r2SCAN+U run on Sr2DyMoO6 (P2_1/c, #14) (remark: 4f moments left out) finished: logarithmic derivative of the magnetic moment with respect to volume = 0.66, B = 146 GPa
r2SCAN+U run on Cr2SnV3(PO4)6 (P1, #1) finished: logarithmic derivative of the magnetic moment with respect to volume = 0.22, B = 140 GPa
DFT-r2SCAN run on Nb2Co3Ga2 (R3m, #160) finished: logarithmic derivative of the magnetic moment with respect to volume = 3.38, B = 187 GPa
r2SCAN+rVV10 run on MnVS4 (P2/m) finished: logarithmic derivative of the magnetic moment with respect to volume = 0.15, B = 31.7 GPa
DFT-r2SCAN run on Mg2CoIr5B2 (P4/mbm, #127) finished: logarithmic derivative of the magnetic moment with respect to volume = 0.24, B = 237 GPa
DFT-r2SCAN run on NiOTe (P4/nmm, #129) finished: logarithmic derivative of the magnetic moment with respect to volume = 0.33, B = 56.8 GPa
r2SCAN+U run on SnVO2 (C2/m) finished: logarithmic derivative of the magnetic moment with respect to volume = 0.18, B = 136 GPa
DFT-r2SCAN run on Zr4Mn (I4/m) finished: logarithmic derivative of the magnetic moment with respect to volume = 1.93, B = 83.3 GPa
DFT-r2SCAN run on HfTiInAl (P4mm, #99) finished: logarithmic derivative of the magnetic moment with respect to volume = 20.7, B = 106 GPa
DFT-r2SCAN run on SrCa3Ni (Pm-3m, #221) finished: logarithmic derivative of the magnetic moment with respect to volume = 0.75, B = 24.1 GPa
DFT-r2SCAN run on Zr2CoRh (Pmn2_1, #31) finished: logarithmic derivative of the magnetic moment with respect to volume = 4.11, B = 140 GPa
DFT-r2SCAN run on Ni5Pt4 (I4/mmm, #139) finished: logarithmic derivative of the magnetic moment with respect to volume = 0.87, B = 232 GPa
DFT-r2SCAN run on Mo3FeNiN (P213) finished: logarithmic derivative of the magnetic moment with respect to volume = 1.10, B = 269 GPa
r2SCAN+U run on Ag3Ni(PO4)2 (C2/m, #12) finished: logarithmic derivative of the magnetic moment with respect to volume = 0.08, B = 115 GPa
DFT-r2SCAN run on Nb2CoRh (P4/mmm, #123) finished: logarithmic derivative of the magnetic moment with respect to volume = 2.55, B = 199 GPa
r2SCAN+U run on YAg3Ni4O12 (Im-3, #204) finished: logarithmic derivative of the magnetic moment with respect to volume = 1.48, B = 195 GPa
DFT-r2SCAN run on Ti3MnCo2 (P4/mmm) finished: logarithmic derivative of the magnetic moment with respect to volume = 4.19, B = 169 GPa
DFT-r2SCAN run on LaCo2SbN (Cmcm, #63) finished: logarithmic derivative of the magnetic moment with respect to volume = 2.46, B = 116 GPa
DFT-r2SCAN run on Ti3Fe2Pd (P4/mmm, #123) finished: logarithmic derivative of the magnetic moment with respect to volume = 2.73, B = 143 GPa
DFT-r2SCAN run on TiMnFeSb (F-43m) finished: logarithmic derivative of the magnetic moment with respect to volume = 1.08, B = 115 GPa
DFT-r2SCAN run on La2CoAuC (P4/mmm) finished: logarithmic derivative of the magnetic moment with respect to volume = 2.55, B = 91.7 GPa
DFT-r2SCAN run on Zr3Co8Al (P3m1, #156) finished: logarithmic derivative of the magnetic moment with respect to volume = 1.54, B = 159 GPa
DFT-r2SCAN run on Fe3Ir (Pmmn, #59) finished: logarithmic derivative of the magnetic moment with respect to volume = 0.88, B = 185 GPa
DFT-r2SCAN run on Ti4GaSb (P4/mcc, #124) finished: logarithmic derivative of the magnetic moment with respect to volume = 3.89, B = 110 GPa
DFT-r2SCAN run on ScFeNiP2 (I-4m2, #119) finished: logarithmic derivative of the magnetic moment with respect to volume = 2.03, B = 158 GPa
DFT-r2SCAN run on ordered Hf0.25Zr0.75V2 (R3m, #160) finished: logarithmic derivative of the magnetic moment with respect to volume = 3.45, B = 105 GPa
DFT-r2SCAN run on Fe5Co2 (I4/mmm, #139) finished: logarithmic derivative of the magnetic moment with respect to volume = 0.45, B = 194 GPa
DFT-r2SCAN run on BaCrS3 (Pnma) finished: logarithmic derivative of the magnetic moment with respect to volume = 0.45, B = 48.4 GPa
DFT-r2SCAN run on ordered Mn2Ga0.5Al0.5 (P-1, #2) finished: logarithmic derivative of the magnetic moment with respect to volume = 0.77, B = 83.7 GPa
DFT-r2SCAN run on Ba2InIrO6 (Fm-3m, #225) finished: logarithmic derivative of the magnetic moment with respect to volume = 0.06, B = 159 GPa
DFT-r2SCAN run on GdNi2Sn2 (P4/nmm, #129) finished: logarithmic derivative of the magnetic moment with respect to volume = 0.04, B = 108 GPa
DFT-r2SCAN run on Sc6FeP2 (Pmc2_1, #26) finished: logarithmic derivative of the magnetic moment with respect to volume = 1.62, B = 82.5 GPa